Simulation summary

Formula  Symmetry  Case  Method  Lowest optical phonon at the zone centre (negative if imaginary) [cm⁻¹]
InGaN₂  P4̄m2, #115  +5.4% shear strain between [110] and [001]  DFT (PBEsol)  145.6
Co3Al5  Pm  -  PET-OMat-S (machine-learned potential)  79.96
GaP  P6₃mc, #186  on the lattice of GaAs  WC  80.70
CaAl₂  I4/mmm, #139  -  DFT (LDA)  177.2
PtCoNi₂  R3m, #160  -  PET-OMat-S (machine-learned potential)  77.00
Ga₆P₄SbAs  Cm, #8  -  PET-OMAD-S+D3(BJ) (machine-learned potential)  60.45
Y3InC  Pm-3m  -  optB88-vdW  96.80
Cd₃Zn₃SSe₅  P3m1, #156  -  PET-OMAD-S (machine-learned potential)  23.75
Sb₃AlB₂P₆  P31m, #157  -  PET-MAD-S 1.6 (machine-learned potential)  73.25
ZrW₂  Fd3̄m, #227  -3.6% biaxial strain in the (001) plane  DFT (r2SCAN)  140.1
Pb₂HgZnS₄  Cm, #8  -  MACE-MPA-0 (machine-learned potential)  15.06
4H-ZnS  P63mc  +1.6% biaxial strain in the (0001) plane  DFT (PBE)  55.84
In₂AsP  P4̄m2, #115  +2% uniaxial strain along [001]  GFN1-xTB (tight binding)  35.29
LiAlSn₂P₄  I4̄, #82  -  PET-OMat-S (machine-learned potential)  86.84
CrB-type ScSi  Cmcm, #63  -  DFT (r2SCAN)  191.9
alpha-PbO  P4/nmm, #129  -1.5% biaxial strain in the (001) plane  DFT (LDA)  87.90
Ga2AlAs3  Imm2  +1% biaxial strain in the (001) plane  DFT (LDA)  76.77
Zr₂MoWFe₈  P3m1, #156  -  PET-OMat-S (machine-learned potential)  59.05
YSc₂N₃  P3̄m1, #164  +2% uniaxial strain along [0001]  PW91  135.8
In₂GaAs₃  Imm2, #44  +2% biaxial strain in the (001) plane  SevenNet-l3i5 (machine-learned potential)  58.14
NiO  -  2D slab, +1% biaxial strain in its plane  DFT (PBE)  255.9
SnSiO₄  P2₁2₁2, #18  -  rigid-ion Morse (force field)  -152.1
GeSi₃  R3m, #160  +3% biaxial strain in the (0001) plane  DFT (PBE)  94.18
BaFe₂HfO₆  R3, #146  -  MACE-MPA-0 (machine-learned potential)  105.4
SnPb₃S₄  Cmmm, #65  at 2 GPa  DFT (PBEsol)  -32.41
KMgF₃ fluoroperovskite  -  +1% biaxial strain in the (110) plane  RPBE  122.3
monoclinic GaAlO₃  -  +2.4% biaxial strain in the (010) plane  DFT (PBE)  117.9
Ga₄Al₂N₅Sb  Pm, #6  -  DFT (PBEsol)  72.74
In₂Sn  Fm3̄m, #225  on the lattice of Mg2Sn  optB86b-vdW  117.0
MoTiN2  P4/mmm  -  DFT (PBEsol)  -222.1
Fe₂Ru₃Ni₃  Pmmm, #47  -  PET-OMat-S (machine-learned potential)  123.8
hcp Pd  P63/mmc  -  CHGNet 0.3.0 (machine-learned potential)  69.40